First-principles data

formula, system, functional, result
gas-phase abstraction Cu(Me-amd) + O → Cu(CH3NC(CH2)NCH3) + OH, "Me-amd: N,N'-dimethylacetamidinate", ωB97X-D3(BJ), "Hirshfeld charge of Cu in the first product 0.38 e; O–H internuclear separation for the new bond in the second-listed product 0.98 angstrom; O-H Mayer BO (bond formed, product 2) 0.99; Hirshfeld charge of the oxygen atom in the second product -0.17 e"
the gas-phase abstraction Cu(P(CH3)3)(acac) + NH2 → Cu(CH3C(O)CHC(CH2)O)(P(CH3)3) + NH3, acac: acetylacetonate, ωB97X-D3(BJ), "Hirshfeld charge of Cu in the first product 0.28 e; N–H internuclear separation for the new bond in the second-listed product 1.01 angstrom; N-H Mayer BO (bond formed, product 2) 1.00; Hirshfeld charge of the nitrogen atom in the second product -0.33 e"